Computed values

The reaction OH* + H2O2 → OOH* + H2O (surface group's replacement) on hydroxylated α-Al₂O₃(0001) surface with 15.3 nm⁻² of bridging OH (1.37 nm² surface cell) was studied in HSE06-D3(BJ)//r2SCAN+rVV10 (remark: the product isn't quite the equation's), where its theoretical thin-slab band gap including surface states after the reaction and removal of any gaseous product equals 5.23 eV, its position of the slab's highest filled level on the vacuum scale following the reaction and release of any volatile product equals -6.19 eV and its vacuum-aligned lowest empty level of the slab after reaction and purge of any gaseous product equals -0.97 eV.
the reaction Ti(CH3)2Cp2* → Ti(CH3)2(Cp)* + (Cp)* on Si-terminated C54-TiSi2(111) precovered with 3.9 N(CH3)2 per nm² (1.82 nm² surface supercell) was studied in harmonic transition-state theory on r2SCAN+rVV10//rev-vdW-DF2 (remark: the same calculation in rev-vdW-DF2 missed its lab check on clean surfaces' barriers; the search may have missed a lower arrangement of the layer; a lower path may have been missed; only an estimate, as no saddle converged; may be too fast, as any rise to the separated fragments isn't counted), where its lg(k_fwd/s⁻¹) at 200 °C equals -14.8, its lg(k_fwd/s⁻¹) at 300 °C equals -9.4, its lg(k_fwd/s⁻¹) at 400 °C equals -5.6 and its log10 of the probability of reaction per impinging gas molecule at 300 °C, provided the layer does not block it equals -21.9.
Within G0W0@ωB97X-D3(BJ)//ωB97X-D3(BJ), gaseous GaF3(C2H4) (name: (ethylene)trifluorogallium) (remark: not checked against measurements) is found to have a binding energy of occupied level 14 counted down from the HOMO, degenerate levels counted once of 35.7 eV.
the gas-phase formation of Ta(CH₃)₃(OH)₂ and HCl from Ta(CH₃)₃(OH)Cl and H₂O by protonolysis was studied in transition-state theory with Eckart tunneling on ωB97M-V//ωB97X-D3(BJ) (remark: this method missed its lab check on rates), where its log10 k at 100 °C (high-pressure limit, k in cm³ molecule⁻¹ s⁻¹) equals -18.1, its log10 k at 200 °C (high-pressure limit, k in cm³ molecule⁻¹ s⁻¹) equals -17.1, its log10 k at 300 °C (high-pressure limit, k in cm³ molecule⁻¹ s⁻¹) equals -16.4 and its log10 k at 400 °C (high-pressure limit, k in cm³ molecule⁻¹ s⁻¹) equals -15.8.
Within r2SCAN molecular dynamics, one impact of a neutral 50 eV Ar atom on amorphous SiO₂ slab bearing 1.4 free OH groups per square nanometer (incident at 55° from the normal, on a line that passes 1.36 Å from O 3.6 Å below the top and 1.60 Å from O 4.2 Å below the top, slab at 0 K, at the moment of the greatest force on the projectile) (remark: the total energy wasn't well conserved; one trajectory, not a mean; a learned potential made the glass) is found to have a kinetic energy of the projectile of 16.48 eV.
an O vacancy with 2 H added, near the interface between amorphous SiO₂ and the amorphous InGaZnO₄ beneath it (model 2) (5.7 Å from interface 2 on the amorphous SiO₂ side) was studied in r²SCAN (remark: one site in one model; includes a wider rearrangement of the stack; the passivant doesn't stay bonded at the defect; an unsure charge correction; its depth differs with its charge; not checked against measurements), where its dissociation energy into 2 separate interstitial H atoms 5.0 Å into amorphous SiO₂ (positive if bound), Fermi level at the valence band maximum of amorphous InGaZnO₄ equals -0.52 eV and its binding energy (positive if bound) relative to 2 separate atoms of interstitial H 5.0 Å into the amorphous SiO₂, Fermi level at mid-gap of amorphous InGaZnO₄ equals -0.52 eV.
Within harmonic transition-state theory on rev-vdW-DF2, the reaction Hf(HCl)(NH2)CpCl* → Hf(NH2)CpCl* + HCl* on Hf/N-terminated HfN(100) (remark: this method missed its lab check on barriers; a reactant or product has no intact minimum) is found to have a lg(k_fwd/s⁻¹) at 200 °C of 11.3, a lg(k_fwd/s⁻¹) at 300 °C of 11.4 and a lg(k_fwd/s⁻¹) at 400 °C of 11.6.
A C atom (in C10H29N5Ta; bonded to 3 H and N; C-N 1.46 Å; one of 7 alike) of reacted Ta(NMe2)5 (split into C8H23N4Ta (on N and Si), H (on N) and C2H6N (on Si)) on clean β-Si₃N₄(0001) surface (adsorbate coverage of 0.67 per nm²) was studied in r2SCAN ΔSCF on r2SCAN+rVV10 geometries (remark: not checked against measurements; the surface is metastable, as it has a lower form; other products may be lower), where its C 1s core-level shift vs. C bonded to 3 H and N in gas-phase Ta(NMe2)5 equals 0.85 eV, its initial-state part of the C 1s shift (relative to C bonded to 3 H and N in gaseous Ta(NMe2)5) equals 1.90 eV and its final-state (screening) part of the C 1s shift (relative to C bonded to 3 H and N in gaseous Ta(NMe2)5) equals -1.05 eV.
Ordered B-for-Al substitution (1 per 4 Al sites) in AlN (space group P6₃mc, No. 186) (wurtzite structure, neutral Al3BN4 cell of symmetry Cm, B fills whole (0001) planes, in tension along [0001], other stresses relaxed) was studied in r²SCAN (remark: the cell distorts with no load, and only one orientation of that was followed; B has broken a bond, so the cell is no longer wurtzite), where its length of the most stretched Al–N bond at 0% tensile strain equals 1.872 angstrom, its length of the most stretched Al–N bond at 1% tensile strain equals 1.881 angstrom, its length of the most stretched Al–N bond at 2.5% tensile strain equals 1.897 angstrom, its length of the most stretched Al–N bond at 5% tensile strain equals 1.930 angstrom, its length of the most stretched Al–N bond at 7.5% tensile strain equals 1.971 angstrom and its length of the most stretched Al–N bond at 10% tensile strain equals 2.020 angstrom.
Within rev-vdW-DF2, decomposition of SiH₃CH₃* to SiH₂CH₃* + H* on Co/Si-terminated CoSi(100) preloaded with 1.9 (Cp)/nm² (1.56 nm² surface supercell) (remark: not checked against measurements; it may split as it lands) is found to have a ΔE of reaction with adsorbates at infinite separation of -0.35 eV.
Within HSE06 on r2SCAN geometries, a Zn atom (bonded to 4 O; 2.77 Å from the defect) at an O vacancy with one H 2.6 Å away (charge -1; as H on metal; the missing O was bonded to 2 In and 2 Zn; the metals nearest to the vacant site are In at 1.6 Å, In at 1.9 Å, Zn at 2.6 Å, Zn at 2.7 Å and Zn at 2.9 Å) in amorphous mixed oxide of indium, gallium and zinc in the atomic proportions 5:1:6 (remark: such values missed their lab check; a learned potential made the glass; it may ionize in a larger cell; metals trap two of the electrons, and in HSE06 such forms are almost never as stable as charge +1; the sign means little, as η is near 1) is found to have a ⁶⁷Zn quadrupole coupling C_Q (eQV_zz/h) of -27.3 MHz.
hydrogen interstitial (H_i) in amorphous In-Hf oxide with In:Hf = 5:1 (sample-averaged) was studied in HSE06 (remark: a learned potential made the glass; the activation energy is too high, to judge by measurements on In-Ga-Zn oxides), where its migration energy for long-range transport measured from the global-minimum site, charge state +1 equals 1.35 eV.